Crystal	Case	Theory	Remark	E_ads (negative for stable adsorption) [eV]
TaCl5 on O-terminated TiN(111), with a full O layer occupying the next N layer's sites	non-dissociative adsorption, θ = 1.08 nm⁻²	rev-vdW-DF2	not checked against measurements; an idealized termination	-0.41